Computed values

We ran r²SCAN+SOC on a neutral copper vacancy (V_Cu) in Y₂Ir₄CuP₃ in P4̄m2 (supercell size: 40 atoms) and found that its density of states within about 0.4 eV of the Fermi level is 0.316 states/eV per atom.

When neutral magnesium on the aluminum site (Mg_Al) in Mg₃RhAl₃Si₂ in P31m (supercell size: 54 atoms) is calculated with SCAN, the density of states within about 0.4 eV of the Fermi level is 0.314 states/eV per atom.

When LaRhAl₅ in P4/mmm is calculated with GGA-PBEsol, the density of states within about 0.4 eV of the Fermi level is 0.299 states/eV per atom.

When Tl substituting for Sn (site 2 of 5) in Sn5Ge7 in Cm (1 in 10) is calculated with DFT-LDA, the density of states within about 0.4 eV of the Fermi level is 0.158 states/eV per atom.

When Zr₂Fe₂In in P4/mbm is calculated with r²SCAN, the density of states within about 0.4 eV of the Fermi level is 0.690 states/eV per atom, the spin polarisation near the Fermi level is -9.38 % and the largest spin moment on one atom is 2.185 μB.

We ran GGA-PBEsol on TiTaCo₂ in P4/mmm and found that its density of states within about 0.4 eV of the Fermi level is 0.852 states/eV per atom.

We ran vdW-DF2 on L12 Pt₃Sn in Pm3̄m and found that its density of states within about 0.4 eV of the Fermi level is 0.413 states/eV per atom.

When Pt substituting for Al in FeAl in Pm-3m (1 in 16) is calculated with TM, the density of states within about 0.4 eV of the Fermi level is 1.109 states/eV per atom, the spin polarisation near the Fermi level is -49.96 % and the largest spin moment on one atom is 0.954 μB.

When Bi substituting for Zr (13-fold site) in Zr6ZnN in P-1 (1 in 18) is calculated with HSE, the density of states within about 0.4 eV of the Fermi level is 0.545 states/eV per atom.

When Pd substituting for Ir in IrSn2 in Fm-3m (1 in 8) is calculated with r²SCAN, the density of states within about 0.4 eV of the Fermi level is 0.380 states/eV per atom.

We ran DFT-LDA on a neutral carbon interstitial defect (Cᵢ) in Hf₂Pd₉Bi in P4/mmm (supercell size: 24 atoms) and found that its density of states within about 0.4 eV of the Fermi level is 0.425 states/eV per atom.

When bismuth replacing niobium (Bi_Nb) in NbRh in P4/mmm (substitution level 1/16) is calculated with r²SCAN, the density of states within about 0.4 eV of the Fermi level is 0.770 states/eV per atom.

We ran HSE03 on a neutral Ti vacancy (6-fold site) in Ti3GeN2 in P63/mmc (48-atom cell) and found that its density of states within about 0.4 eV of the Fermi level is 0.385 states/eV per atom.

When a neutral Hf vacancy (next to 3 C and 3 N) in Hf2TaC2N in P3m1 (54-atom cell) is calculated with r²SCAN+SOC, the density of states within about 0.4 eV of the Fermi level is 0.211 states/eV per atom.

When V2W in Fd-3m is calculated with TPSS, the density of states within about 0.4 eV of the Fermi level is 0.677 states/eV per atom.

When Mo₂CrRuN₄ in P3̄m1 is calculated with optB86b-vdW, the density of states within about 0.4 eV of the Fermi level is 0.692 states/eV per atom.

When nickel replacing copper (Ni_Cu) in Sr₂Cu in I4/mcm (substitution level 1/8) is calculated with DFT-LDA, the density of states within about 0.4 eV of the Fermi level is 0.795 states/eV per atom.

We ran r²SCAN on Mo₃VS₂Se₆ in Pm and found that its density of states within about 0.4 eV of the Fermi level is 0.289 states/eV per atom.

When Mg₃Ni₅O₈ in R3̄m is calculated with GGA-PBEsol (remark: not the ground state; doubtful), the density of states within about 0.4 eV of the Fermi level is 0.095 states/eV per atom, the spin polarisation near the Fermi level is -38.52 % and the largest spin moment on one atom is 1.559 μB.

When sulfur replacing selenium (S_Se) (site 1 of 4) in Ti₂NbMoSe₈ in P1 (substitution level 1/32) is calculated with r²SCAN+D3(BJ), the density of states within about 0.4 eV of the Fermi level is 0.460 states/eV per atom.

We ran r²SCAN on Ti₄C₃Bi in P6₃/mmc and found that its density of states within about 0.4 eV of the Fermi level is 0.471 states/eV per atom.

We ran GGA-PBEsol on NbMo₅ in C2/m and found that its density of states within about 0.4 eV of the Fermi level is 0.589 states/eV per atom.

When a neutral copper vacancy (V_Cu) (next to 2 Cu and 10 Ni) in Ni₈Cu₃ in C2/m (supercell size: 33 atoms) is calculated with GGA-PBEsol, the density of states within about 0.4 eV of the Fermi level is 1.446 states/eV per atom, the spin polarisation near the Fermi level is -51.05 %, the net spin moment of the cell is 12.56 μB and the largest spin moment on one atom is 0.667 μB.

When aluminum replacing molybdenum (Al_Mo) in MoVS₂Se₂ in P6̄m2 (substitution level 1/4) is calculated with r²SCAN+D3(BJ), the density of states within about 0.4 eV of the Fermi level is 0.471 states/eV per atom, the spin polarisation near the Fermi level is -5.80 %, the net spin moment of the cell is 4.205 μB and the largest spin moment on one atom is 1.124 μB.